Calculated properties

According to rVV10, a nanosheet of InClBr₂ in C2, monoclinic (N = 3 layers) has an electron affinity of 4.98 eV.